Fe2MnSi [P4/mmm] by r2SCAN+SOC => mL(Fe) with spins along the c direction 0.045 Bohr magnetons, mL(Mn) with spins along the c direction 0.013 Bohr magnetons, Fe orbital moment for magnetization along the a axis 0.050 Bohr magnetons, Mn orbital moment for magnetization along the a axis 0.021 Bohr magnetons